Simulation summary

| Compound | Symmetry | System | Method | Surface energy [J/m2] |
|---|---|---|---|---|
| K2Sc6Te9 | P-31m | (2-1-12) surface | r2SCAN+rVV10 | 0.4 |